{"compound": "hBN with C on B(-1,-1) B(-1,-2) N(-1,-2) N(-1,0) at (+2, +2)% strain", "method": "r²SCAN Berry phase and orbital centroids", "dipole moment change on excitation [D]": 21.7}